{"formula": "a-SiO2 with 4.1 surface OH sites per nm²", "case": "band of the Si-O stretch of OH bonded to Si (mixed with the motion of the slab's own bonds; the higher in wavenumber of 2 such; one mode per cell) at the reacting site before the step O-H* + O-HfCl3* → (O)2HfCl2* + HCl (earlier: HfCl4 binds at O-H and loses Cl as HCl), cell area 1.5 nm²", "xc": "rev-vdW-DF2", "remark": "one small patch, and a learned potential made the glass", "mean bond length ⟨r⟩ of the stretching bonds [Å]": 1.603}
{"formula": "bare Si(001)-2×1", "case": "band of the antisymmetric Si-Cl stretch of Cl bonded to Si (one mode per cell) at the reacting site after the step SiH2Cl2(g) → SiHCl2* + H* (at the two atoms of one dimer (bare Si and bare Si)), cell area 2.4 nm²", "xc": "DFT-PBEsol", "remark": "the product may have lower forms", "mean bond length ⟨r⟩ of the stretching bonds [Å]": 2.058}
{"formula": "(0001) surface of β-Si3N4 bearing 6.0 NH2 and 6.0 NH per square nanometer", "case": "band of the symmetric N-C stretch of CH3 bonded to N (mixed with the rock of CH3 bonded to N; one mode per cell) at the reacting site after the step N-H* + SiMe3(NMe2) → N-SiMe2(NMe2)* + CH4, cell area 1.5 nm²", "xc": "r2SCAN+rVV10", "remark": "the product may have lower forms", "mean bond length ⟨r⟩ of the stretching bonds [Å]": 1.453, "longitudinal interatomic force constant (Cartesian IFC) of the bond [eV/Å²]": 20.5, "weight of the assigned motion in the band [%]": 42}